hydroxylated anatase TiO2(001), with 4.7 terminal OH per nm², N atom (bonded to 3 C, and to Ti of the surface) of intact adsorbed NEt3, coverage 0.78 per nm² by r²SCAN ΔSCF on r²SCAN+rVV10 geometries (remark: the real surface's full reconstruction is left out; at best metastable, as a reacted form is lower) → N 1s binding energy (referenced to the vacuum level of the adsorbate-free surface, calibrated to one measured line) 404.58 eV
rutile GeO2 (P42/mnm, no. 136), Rh_{Ge}, charge +1, spin 1, about D2h symmetry, nucleus: Ge with 6 O at 1.87 to 1.95 Å, 3.47 Å from the atom with the most spin, mean of 4 alike by DFT-HSE06 → e²qQ/h of ⁷³Ge 19.5 MHz, η 0.86, ∫(ρ↑ − ρ↓) dV over the atom's Voronoi cell -0.002 electrons, spin-up minus spin-down s occupation in the atom's PAW sphere -0.001 electrons, net p-electron spin within the atom's projector augmented-wave sphere -0.002 electrons
4H-CSi, (V_{C}–B_{C}) defect complex, on the quasi-cubic site of C and the quasi-cubic site of C, net spin 0 μB at charge +1 and 1 μB at charge 0 by DFT-HSE06 → ΔQ in the one-dimensional configuration coordinate diagram (+1/0) 1.80 amu^½ Å, maximum displacement of any atom between the q = +1 and q = 0 geometries 0.17 Å
stibnite (S3Sb2), K_{Sb}, on the 4c site with 6 S neighbours at a mean 2.84 Å by DD-RSH-CAM (remark: a further charge may be stable) → q_max (stable charge states) 0.00 e, lowest stable charge state q -2 e
single Na adatom on monolayer WSe2 by transition-state theory on rev-vdW-DF2 with r²SCAN+rVV10's prefactor (remark: the same calculation in r2SCAN+rVV10 missed its lab check on barriers; only a scale, as the barrier is under 3 kT) → jump rate per path along the easiest diffusion direction at 25 °C 4.2e+11 s⁻¹, jump rate per path along the easiest diffusion direction at 100 °C 6.1e+11 s⁻¹, jump rate per path along the easiest diffusion direction at 250 °C 9.2e+11 s⁻¹, jump rate per path along the easiest diffusion direction at 400 °C 1.2e+12 s⁻¹
gaseous Mo(acac)3, name: tris(acetylacetonato)molybdenum by G0W0@ωB97X-D3(BJ)//ωB97X-D3(BJ) (remark: not checked against measurements) → binding energy of occupied level 25 counted down from the HOMO, degenerate levels counted once 19.0 eV, binding energy of occupied level 26 counted down from the HOMO, degenerate levels counted once 22.3 eV, binding energy of occupied level 27 counted down from the HOMO, degenerate levels counted once 23.7 eV, binding energy of occupied level 28 counted down from the HOMO, degenerate levels counted once 24.3 eV, binding energy of occupied level 29 counted down from the HOMO, degenerate levels counted once 31.1 eV
bond scission in SiH2Cl2* yielding SiHCl2* + H* on Si-terminated Mo3Si(110) after adsorption of an additional 8.9 Si atoms nm⁻², 1.35 nm² cell by r²SCAN+rVV10//rev-vdW-DF2 (remark: the same calculation in rev-vdW-DF2 missed its lab check on clean surfaces' barriers) → Ea from the adsorbed reactant 0.30 eV, reverse activation barrier from the separately adsorbed products 1.42 eV, Ea,app (from the gas-phase reactant) -0.14 eV
iPr-amd adsorbed on Al/Cu-terminated η2-CuAl(001) (axes b < c < a), iPr-amd: N,N'-diisopropylacetamidinate by optB88-vdW//rev-vdW-DF2 (remark: the same calculation in rev-vdW-DF2 missed its lab check) → ΔE_form with CH4, NH3 and H2 gases as the energy reference 4.23 eV
alpha-quartz O2Si (P3221, no. 154), (Sn_{Si}–S_{O}) defect complex, charge +1, spin 1/2, about C1 symmetry, nucleus: S with 1 Si at 2.17 Å and 1 Sn at 2.45 Å, part of the defect and with the most spin by PBEsol on HSE06 geometries → CQ(³³S) -23.8 MHz, ∫(ρ↑ − ρ↓) dV over the atom's Voronoi cell 0.718 electrons
a-In-Ga-O (cation ratio In:Ga = 1:5), O atom (bonded to 1 In and 2 Ga at 1.81 to 2.05 Å), defect-free, quenched sample 4 by LAK on r²SCAN geometries (remark: such values missed their lab check; a learned potential made the glass) → ¹⁷O quadrupolar coupling constant C_Q 5.74 MHz
O-substituted 2H-MoS2 (P63/mmc, 2.08% of S replaced, N_O = 7.7×10²⁰ cm⁻³), bulk layered crystal, periodic array of neutral dopants, at the undoped r2SCAN+rVV10 lattice, no spin-orbit coupling by LAK on r²SCAN+rVV10 geometries (remark: not checked against measurements) → conduction electron group velocity as a fraction of the undoped band's at the filling level for one electron per dopant atom, corrected for folding by the dopant superlattice 0.98, conduction-band unfolding weight at the nominal Fermi energy for one electron per impurity 85 %, fraction of conduction-band weight on oxygen at the level one electron per dopant would fill to 0.9 %, projected weight of the undoped conduction band on the atom to be replaced, at the level one electron per dopant would reach 0.6 %
a Si vacancy near the interface of HfSiO4 on Si(001), 3.1 Å into the Si from interface 1, the upper (001) face of Si against HfSiO4, at a site bonded to 4 Si by DFT-HSE06 (remark: one site in one model; one charge is only metastable; includes a wider rearrangement of the stack; the defect moves or rebonds away from this site; this method missed its lab check) → Fermi energy relative to the Si VBM at which charge states 0 and -1 are equally stable 1.36 eV, thermodynamic transition level (0/-1), energy below the conduction band minimum of Si -0.23 eV, E(0/-1) − EV, with EV of amorphous HfSiO4 4.14 eV, thermodynamic transition level (0/-1), energy below the conduction band minimum of amorphous HfSiO4 1.75 eV
amorphous indium gallium zinc oxide with an atomic ratio of In:Ga:Zn = 1:1:4, O atom (neighbours Zn at 1.98 Å (which has 5 O), Zn at 2.02 Å (4 O), Zn at 2.06 Å (4 O), In at 2.08 Å (3 O); 4.28 Å from the defect) at an O vacancy holding one H (charge 0; as H on metal; the missing O was bonded to 1 In and 2 Zn; nearest metals Zn at 1.6 Å, In at 2.1 Å, In at 2.5 Å, Ga at 3.0 Å and Zn at 3.0 Å) by DFT-r2SCAN (remark: not checked against measurements; a learned potential made the glass; this form is never the stable one in HSE06) → oxygen-17 isotropic hyperfine coupling (HFC) -43.4 MHz, smallest-magnitude ¹⁷O A-tensor principal component -30.3 MHz, ¹⁷O hyperfine tensor eigenvalue of second-largest magnitude -30.7 MHz, ¹⁷O hyperfine principal value (largest in magnitude) -69.2 MHz
the gas-phase dissociative electron attachment e⁻ + Ti(OMe)3(OSiMe3) → Ti(OMe)2(OSiMe3) + OCH3⁻ by r²SCAN-D4//ωB97X-D3(BJ) (remark: not checked against measurements) → 0 K thermochemical threshold energy 2.72 eV
excess Rh atom in non-crystalline W2N, relaxed from the largest voids, mean over sites by DFT-r2SCAN (remark: not checked against measurements; a learned potential made the glass; the glass settled further at some sites; an estimate, as the glass settled further at some sites) → solution energy relative to bulk Rh -0.07 eV
wurtzite GaN (P63mc, no. 186), (V_{Ga}–Be_{Ga}) defect complex, net spin 1 μB at charge +1 and 0 μB at charge 0, in a metastable form at charge 0 by DD-r²SCAN (remark: the same atoms are lower as another defect; such values missed their lab check) → 0 K emission peak width (FWHM) for capture of a CBM electron by the +1 charge state 0.45 eV, PL FWHM (0 K, hole capture, initial charge 0) 0.44 eV
cubic Ta (Im-3m, no. 229), Zn_{Ta} by DFT-r2SCAN → net Bader charge of zinc -0.62 e, μ(Zn) 0 μB, Ω_rel -3.3 Å³, shortest zinc-tantalum distance 2.88 Å
[Zr(C2H4NO2)(OH)2(H2O)3]⁺ dissolved in water, pentagonal bipyramidal, singlet, ligand bound by 1 amine N and 1 carboxyl O; ligand, in any protonation state: glycinate by ωB97M-V/SMD//B3LYP-D4 with 12 explicit outer waters → net intrinsic atomic orbital charge of the outer-sphere water molecules 0.21 e
thermal ALD of ZrAl3 on Al-terminated D023-ZrAl3(110) from Zr(N(CH3)2)4, then Al(N(CH3)2)3, then H2, doses: 10 Pa for 2 s then 100 Pa for 10 s then 100 Pa for 10 s, with 5 s purges by a mean-field microkinetic model on RPBE//rev-vdW-DF2 (worse than guessing on published processes) (remark: this model missed its lab check; growth from the precursor alone may be false; the model has no sink for the precursor's carbon, so any that stays limits growth; saturation is unsure, as dense layers rebuild the surface; no growth of ZrAl3, with solid ZrN favoured; that may be false, as this functional puts deposition too far uphill) → net growth per cycle of aluminum at a deposition temperature of 100 °C 0.00 atoms/nm², net growth per cycle of zirconium at a deposition temperature of 100 °C 0.00 atoms/nm²
clean β-Si3N4(0001) slab, C atom (in C2F3; bonded to 2 F and C, and to Si of the surface) of reacted hexafluorobutadiene (split into C2F3 (on N and Si), C2F2 (on N and Si) and F (on Si)), coverage 0.67 per nm² by HSE06 ΔSCF on r²SCAN+rVV10 geometries (remark: not checked against measurements; the surface is metastable, as it has a lower form; other products may be lower; less sure, as electrons probably drifted into a level that the hole pulls down) → C 1s core-electron binding energy shift (ΔCEBE) relative to C bound to 2 F and C in an isolated C4F6 molecule -1.43 eV
O-covered ZrN(100) at a coverage of 7.2 O atoms/nm², starting from the clean surface, removal of one surface atom as NO(g), 0.84 nm² cell by r²SCAN+rVV10 (remark: not checked against measurements; a rebuilt layer, which a real surface needn't reach; an upper bound; the slab may be too thin) → energy of removal at the most favourable site found, using surface ligands where any are needed 8.80 eV
extra Y atom in porous organosilicate dielectric (SiCOH) with 2 CH3 : 3 Si, charge +1, Fermi level at mid-gap, mean over cells' lowest sites by DD-PBE0 on r²SCAN geometries (remark: not checked against measurements; the glass is a bond-switching model) → solution energy relative to an isolated Y atom -5.58 eV
As replacing Ga near the interface between a HfO2 overlayer and GaAs(110), 4.9 Å into the GaAs from interface 2, the lower (110) face of GaAs against HfO2, at a site bonded to 4 As by DFT-HSE06 (remark: one site in one model) → total spin magnetisation in charge state +2 0.00 μB, distance from the As atom to its nearest bonded neighbour, As, charge state +2 2.470 Å, intrinsic atomic orbital charge, As atom, q = +2 0.30 e
CH3CH2I(a) → C2H5(a) + I(a) on the Mo(110) surface with a preadsorbed chlorine density of 8.9 atoms/nm², 1.12 nm² cell by rev-vdW-DF2 (remark: the barrier may be too high, as the path starts above the reactants' lowest state; the saddle is mainly another motion than the bond's breaking) → C-I separation at the saddle point for the dissociating bond 3.49 Å, modulus of the imaginary harmonic frequency of the transition structure on a rigid slab 124 1/cm, net Bader charge of the adsorbate at the transition state -0.28 e, zero-point energy correction to the forward activation energy -0.08 eV